Simulation summary

r2SCAN run on Ho2Fe3Si5 (space group P4/mnc, tetragonal) (remark: 4f moments left out; the magnetic order is undecided) finished: largest atomic magnetic moment = 0.85 Bohr magnetons, magnetisation μ_0M = 0.00 T, magnitude of the spin polarisation of the Fermi-level density of states = 0.00 %, energy advantage of parallel spin alignment over the best alternative arrangement = -9 meV per magnetic atom
r2SCAN run on Sr3W2O7 (space group I4/mmm, tetragonal) finished: largest atomic magnetic moment = 0.60 Bohr magnetons, magnetisation μ_0M = 0.00 T, magnitude of the spin polarisation of the Fermi-level density of states = 0.00 %, energy advantage of parallel spin alignment over the best alternative arrangement = -51 meV per magnetic atom
r2SCAN+U run on K9NaNi5O10 (space group I4, tetragonal) finished: largest atomic magnetic moment = 1.37 Bohr magnetons, magnetisation μ_0M = 0.00 T, energy advantage of parallel spin alignment over the best alternative arrangement = -7 meV per magnetic atom
r2SCAN run on Sc2CuSb (space group I4/mmm) (remark: the magnetic order is undecided) finished: largest atomic magnetic moment = 0.33 Bohr magnetons, magnetisation μ_0M = 0.00 T, magnitude of the spin polarisation of the Fermi-level density of states = 0.00 %, energy advantage of parallel spin alignment over the best alternative arrangement = -1 meV per magnetic atom